Simulation summary

YPd15Bi4 (space group P4/mmm) / r2SCAN meta-GGA / density of states at the Fermi level 0.59 per eV per atom
EuPdSi (space group P2_13) / r2SCAN meta-GGA / μ_0M_s 1.22 T / degree of spin polarisation at the Fermi energy 61 %
La2AgSnSe5 (space group Cmc2_1) / r2SCAN+rVV10 / DOS-weighted average of E − EF over occupied Sn 5s states -6.33 eV / n(Sn 5p) per atom summed over filled states 1.8 / n(Se 4p) per atom summed over filled states 4.6 / DOS-weighted average of E − EF over occupied Se 4p states -2.95 eV
FeCoIr2Be2Si2 (space group P-4m2) / r2SCAN meta-GGA / resistivity–mean free path product along the worst axis 16.0 ×10⁻¹⁶ Ω m²